Calculated properties

r²SCAN+rVV10 run on Co(CO)₃(NO) adsorbed on the α-cristobalite SiO₂ (101) surface with 2.4 OSiMe3 nm⁻² and 2.4 OH nm⁻², molecular adsorption, coverage 0.61 nm⁻² (remark: one of several forms of this termination) finished: substrate deformation energy E_def,sub = 0.05 eV, adsorbate preparation energy = 0.01 eV, interaction energy between the deformed adsorbate and the deformed surface = -0.59 eV, dispersion component of the adsorption energy from the nonlocal correlation functional = -0.42 eV